Calculated properties

tetragonal TaVWRu in P4mm
functional: DFT-LDA
calculated band gap: 0.0 eV

rhombohedral Sr3Bi2S4Te2 in R-3m
functional: DFT-LDA
calculated band gap: 1.0 eV

cubic NbRu2 in Fd-3m
functional: HSE06 hybrid DFT
calculated band gap: 0.0 eV

Sc3CoAl4 in Im-3m
functional: DFT-LDA
calculated band gap: 0.0 eV